DFT (r2SCAN) run on In7Cu5Mg (No. 44) finished: real part of the dielectric constant at a wavelength of 633 nm = -28, imaginary part of the relative permittivity at 633 nm = 23
DFT (r2SCAN) run on Mo2C (No. 162) finished: real part of the dielectric constant at a wavelength of 633 nm = 0.79, imaginary part of the relative permittivity at 633 nm = 26